At the r2SCAN+rVV10 level, TaAs (space group I4₁md) shows a mean atomic volume of 17.2 Å³ per atom. At the r2SCAN+rVV10 level, YPtAs-type BaPtAs shows a formation enthalpy of -1.12 eV per atom.